## tetragonal HfZr2TiO8 (space group P-42m)
r2SCAN+D3(BJ)-ATM results
remark: doubtful: it includes the strain energy of another functional's geometry
energy of formation: -3.7 eV/atom

## hexagonal Nb5AlC2 (space group P-6m2)
SCAN results
remark: doubtful: it includes the strain energy of another functional's geometry
energy of formation: -0.4 eV/atom

## half-Heusler MgCuSb (space group F-43m)
r2SCAN meta-GGA results
energy of formation: -0.3 eV/atom

## trigonal SrGaPO (space group P3m1)
mBEEF results
energy of formation: -1.8 eV/atom

## orthorhombic NbW3Si8 (space group Pmmm)
AM05 results
energy of formation: -0.5 eV/atom

## rhombohedral NaNO3 (space group R32)
MS-B86bl results
energy of formation: -0.8 eV/atom
experimental value: NaNO3 (soda niter, R-3c): formation enthalpy = -111.8 kcal/mol, or -0.9696 eV/atom

## Sc3AlB8 (space group P6/mmm)
DFT (PBEsol) results
energy of formation: -0.7 eV/atom

## TaNbGe (space group I4mm)
DFT (PBEsol) results
energy of formation: -0.3 eV/atom

## tetragonal CaAg2O4 (space group I4_1/a)
DFT-LDA results
remark: doubtful: it includes the strain energy of another functional's geometry
energy of formation: -1.3 eV/atom

## tetragonal KNaCdTe2 (space group I-4m2)
PET-OMat-S (machine-learned potential) results
energy of formation: -0.8 eV/atom

## tetragonal ZrTa2N (space group P4/nmm)
MS-B86bl results
energy of formation: -0.8 eV/atom

## rhombohedral BaCaPtAl (space group R3m)
AM05 results
energy of formation: -0.5 eV/atom

## trigonal Mg3Ir2ZnSi2 (space group P3m1)
r2SCAN+rVV10 results
energy of formation: -0.6 eV/atom

## BeZn3STe3 (space group R3m)
r2SCAN+D3(BJ)-ATM results
energy of formation: -0.6 eV/atom

## rhombohedral AlTe (space group R-3m)
HSE06+D3(BJ) results
remark: doubtful: it includes the strain energy of another functional's geometry
energy of formation: -0.4 eV/atom

## trigonal Sn3Ge8Pb (space group P3m1)
AM05 results
energy of formation: 0.1 eV/atom

## monoclinic Pb5Se3Te2 (space group C2/m)
DFT (PBEsol) results
energy of formation: -0.5 eV/atom

## YInGaAlAs4 (space group Pm)
optPBE-vdW results
energy of formation: -0.5 eV/atom

## Nb5W (space group Cmmm)
PET-OMAD-S (machine-learned potential) results
energy of formation: 0.0 eV/atom

## cubic Ta2WCo (space group Fm-3m)
mBEEF results
energy of formation: -0.1 eV/atom

## chalcopyrite CuInSe2 (space group I-42d)
DFT-LDA results
energy of formation: -0.4 eV/atom
experimental value: formation enthalpy = -200 kJ/mol, or -0.52 eV/atom

## Pd5Al3 (space group Cmmm)
HSE06 hybrid DFT results
remark: doubtful: it includes the strain energy of another functional's geometry
energy of formation: -1.0 eV/atom

## rhombohedral Sr2GaAl (space group R3m)
HSE06+D3(BJ) results
energy of formation: -0.3 eV/atom

## Sc3IrGa5 (space group P-62m)
DFT-LDA results
energy of formation: -0.8 eV/atom